Calculated properties

We ran r2SCAN on an O atom (bonded to 2 Ga and 1 Zn; 2.46 Å from the defect) at an O vacancy holding one H (charge -1; as H on metal; the missing O was bonded to 1 Ga and 3 Zn; nearest metals Zn at 1.5 Å, Zn at 1.6 Å, Zn at 1.8 Å, Zn at 2.0 Å and Zn at 3.3 Å) in non-crystalline Ga-Zn oxide of metal composition Ga:Zn = 1:2 (remark: not checked against measurements; a learned potential made the glass; metals trap two of the electrons, and in HSE06 such forms are almost never as stable as charge +1; without the cell's charged background, about 0.2 eV higher per unit of positive charge; with the core hole its sign may differ) and found that its initial-state O 1s core-level shift (CLS) from the mean O binding energy in the defect-free film is 0.00 eV and its initial-state ΔBE(O 1s) vs. the same atom without the defect is -0.09 eV.
When solid In(C9H11F6N2O)(Me)2 (C9H11F6N2O has SMILES CN(C)CCN=C(C=C([O-])C(F)(F)F)C(F)(F)F) (molecular crystal, space group P21/c, 4 formula units per primitive cell, an ordered model of a disordered crystal) is calculated with r²SCAN-D4//rev-vdW-DF2 (remark: the same calculation in rev-vdW-DF2 missed its lab check on differences between like compounds; melting and decomposition are ignored; this method overstates metal-organics' vapor pressures, on average over tenfold), the decimal logarithm of the saturated vapour pressure in Pa at 25 °C is -0.2, the decimal logarithm of the saturated vapour pressure in Pa at 50 °C is 1.1, the decimal logarithm of the saturated vapour pressure in Pa at 100 °C is 3.3, the decimal logarithm of the saturated vapour pressure in Pa at 150 °C is 4.9 and the T_sub at a vapor pressure of 1 Torr is 344 K.
When Ru adatom on Ru(0001) at a B step with a triangular microfacet and Ge at every third edge site is calculated with transition-state theory on RPBE with PBEsol's prefactor (remark: the same calculation in r2SCAN+rVV10 missed its lab check on barriers; the adatom is metastable, as it's lower once it enters or rearranges the surface; functionals disagree on its spin; the added element's arrangement is assumed; the prefactor is assumed, and may be tenfold off; only a scale, as the barrier is under 3 kT), the interlayer mass-transport rate per path, exchange mechanism, downward, at 100 °C is 2e+11 s⁻¹, the interlayer mass-transport rate per path, exchange mechanism, downward, at 250 °C is 4.6e+11 s⁻¹ and the interlayer mass-transport rate per path, exchange mechanism, downward, at 400 °C is 7.3e+11 s⁻¹.
When the etch step (*O)Si(OH)3 + H2O(g) + H2O(g) → *OH + H2O(g) + Si(OH)4(g) (H2O breaking the last Si-O back bond, with a second H2O as the proton's relay; once the site has reacted with 2 H2O) on OH-terminated α-cristobalite SiO2(101) (4.9 single silanols/nm²) (in-plane supercell area: 1.63 nm2) is calculated with rev-vdW-DF2//r²SCAN+rVV10 (remark: r2SCAN+rVV10 missed its lab check on barriers; a higher saddle may lie on the way; the saddle covers only a later part of the step; the saddle covers only part of the step), the reverse activation barrier relative to the adsorbed products is 2.05 eV.
We ran ωB97M-V//ωB97X-D3(BJ) on the dissociative attachment process e + GeHI → I + GeH⁻ in the gas phase (remark: not checked against measurements) and found that its thermochemical threshold at 0 K is 1.64 eV.
When an extra Ni atom in hydrogenated amorphous silicon carbonitride (SiCN:H) with 39% H (Fermi level at mid-gap) is calculated with r²SCAN+rVV10 on r²SCAN geometries (remark: not checked against measurements; the glass is a bond-switching model), the most stable charge state is 0.00 e.
When the cleavage of the Si–O bond in the borosilicate glass model cluster SiF3-OB(OH)2 by aqueous H3PO4 (3 added explicit waters, c(etchant) = 1 mol/L, along the associative path) is calculated with ωB97M-V/C-PCM//B3LYP-D4 (remark: this method missed its lab check; rough, as its top isn't a saddle), the ΔG‡ at 25 °C (maximum rise in G from the reactants or any prior minimum) is 32.0 kJ/mol and the base-10 logarithm of the per-bond Eyring rate in s⁻¹ at 25 °C and an etchant concentration of 1 mol L⁻¹ is 7.2.
We ran r²SCAN with semicore states on an O atom (bonded to 1 In, 1 Ga and 1 Zn at 1.87 to 2.15 Å) in amorphous InGaZnO4 (cooled at 3 K/ps) (defect-free, quenched sample 3) (remark: such values missed their lab check; a learned potential made the glass) and found that its ¹⁷O quadrupole coupling constant (C_Q) is 5.33 MHz.
When an In atom (bonded to 5 O; 2.82 Å from the defect) at interstitial H (charge -1; as a hydroxyl; nearest metals Zn at 2.6 Å, In at 2.8 Å, In at 2.9 Å, In at 3.1 Å and In at 3.1 Å) in amorphous oxide with a metal composition of In:Ga:Zn = 5:1:3 is calculated with r2SCAN (remark: such values missed their lab check, which had only other elements; a learned potential made the glass; metals trap two of the electrons, and in HSE06 such forms are almost never as stable as charge +1; includes a lasting rearrangement of the glass), the quadrupole coupling constant C_Q of ¹¹⁵In is -235 MHz and the EFG asymmetry parameter η is 0.37.
When the gas-phase dissociative ionization e⁻ + SeH(OEt) → SeH⁺ + OEt + 2 e⁻ is calculated with CCSD(T)//ωB97X-D3(BJ) (remark: not checked against measurements; a structure keeps a stray imaginary mode), the thermochemical threshold at 0 K is 11.95 eV.
We ran r²SCAN+rVV10 on H interstitial inside the layer of free-standing monolayer 2H-MoSe2 (remark: not checked against measurements) and found that its binding energy of the free neutral atom to the sheet (positive if bound) is 1.07 eV.
We ran PBE0-D3(BJ) on r²SCAN+rVV10 geometries on the reaction In-O + HF → In-F + H-O of one molecule with one In-O bond in glassy In2O3 (for one 2.24 Å bond chosen for a low-energy transition state, attacked In bonded to 5 O, leaving O bonded to 4 In at 97°, 101° and 135° to that bond) (remark: a learned potential made the glass) and found that its calculated HOMO–LUMO gap at Γ of the initial molecule-free cell is 2.91 eV.